Calculated properties

Ti2MnAl (space group F-43m) | r²SCAN | ΔH_f -0.37 eV atom⁻¹